| formula | case | functional | remark | result |
|---|---|---|---|---|
| a-InGaZnO4 obtained at a quenching rate of 3 K ps⁻¹ | Zn atom (neighbours O at 1.91, 1.95 and 2.01 Å; nearest metal Zn at 2.84 Å; 1.88 Å from the defect) at an O vacancy with one H 2.8 Å away (charge 0; as H on metal; the missing O was bonded to 1 Ga and 3 Zn; the metals nearest to the vacant site are Zn at 1.9 Å, In at 2.2 Å, Zn at 2.6 Å, Zn at 2.7 Å and Zn at 3.1 Å) | HSE06 on r2SCAN geometries | not checked against measurements; a learned potential made the glass; it may ionize in a larger cell; the isotropic part lacks core polarization; this form is never the stable one in HSE06 | ⁶⁷Zn Fermi contact coupling constant 231 MHz; ⁶⁷Zn hyperfine coupling Axx (smallest-magnitude principal value) 223 MHz; ⁶⁷Zn hyperfine coupling Ayy (intermediate-magnitude principal value) 224 MHz; ⁶⁷Zn hyperfine coupling Azz (largest-magnitude principal value) 245 MHz |
| Be-doped GaAlAs2 (P-4m2, 1.4×10²¹ cm⁻³, 12.5% of Ga sites substituted) | chemically ordered alloy, periodic neutral impurities, r2SCAN lattice of the undoped host, spin-orbit coupling neglected | TASK on r2SCAN geometries | not checked against measurements | depth of the Fermi level below the VBM 0.285 eV; εc − εF 2.351 eV |
| aqueous [VO(C2HO4)(C2H2O4)(OH)(H2O)2]⁺ | distorted octahedral, singlet, ligand bound by 2 carboxyl O, protonated at carboxyl O ×3; ligand, in any protonation state: oxalate | ωB97M-V/SMD//B3LYP-D4 with no outer waters | - | IAO-derived charge on the vanadium atom 1.50 e; sum of IAO partial charges over the atoms of the C2HO4 ligand -0.52 e; sum of IAO partial charges over the atoms of the C2H2O4 ligand 0.16 e; intrinsic atomic orbital (IAO) charge of the hydroxo ligand -0.20 e; O(oxo) IAO charge -0.31 e; IAO charge per coordinated H2O (avg.) 0.19 e |
| α-cristobalite SiO2(101) surface with 4.9 single silanol groups per nm² | band of the Si-O stretch of OH bonded to Si (mixed with the bend of OH bonded to Si; motion of the slab's own bonds; 5 modes per cell) at the reacting site before the step O-SiMe3* + SiCl4 → O-SiCl3* + SiMe3Cl (earlier: SiMe3(NMe2) binds at O-H and loses NMe2 as HNMe2), simulation cell of 1.6 nm² | rev-vdW-DF2 | not checked against measurements | IR intensity per cell from the dynamic dipole normal to the surface 360 km/mol |
| atomic N adsorbed on Rh(211) precovered with 9.4 NH per nm² | 1.07 nm² cell | rev-vdW-DF2 | the layer rearranges into a higher form than its reference, and a lower one may exist | d(N_ads–Rh_surf), shortest 1.85 Å |
| V_O near the a-Al2O3/bixbyite-In2O3(001) interface | 4.8 Å inside c-In2O3 (bixbyite) from interface #2, site with 4 In neighbours | hybrid DFT (HSE06) | one site in one model; not converged with the cell's size; this method missed its lab check | +1/0 trap level above the valence band edge of amorphous Al2O3 2.05 eV; conduction band minimum of amorphous Al2O3 minus the (+1/0) charge transition level 3.39 eV |
| bare RuO2(110) | ordered monolayer of the sulfonic acid C12H26O3S (R-SO3H → RSO3* + H*, R = dodecyl, H* on a surface anion), 3.4 molecules per nm², 2 per cell | rev-vdW-DF2 | not checked against measurements; r2SCAN+rVV10's magnetism here may be an artefact; without spin, though the layer may be magnetic | ΔE_rxn per molecule (vs uncoated surface + gas, negative if favourable) -3.43 eV; monolayer formation energy per unit area from the uncoated surface and the gas (negative if favourable) -11.7 eV/nm² |
| cyclo[CH(CH3)CH2CH2CH2CH2] on the Al-terminated (110) surface of D0₂₃ ZrAl3 | - | detailed balance with unit sticking on optB88-vdW//rev-vdW-DF2 | the same calculation in rev-vdW-DF2 missed its lab check on binding energies | base-10 logarithm of the desorption rate constant in s⁻¹ at 200 °C 10.3; base-10 logarithm of the desorption rate constant in s⁻¹ at 300 °C 11.2; base-10 logarithm of the desorption rate constant in s⁻¹ at 400 °C 11.8 |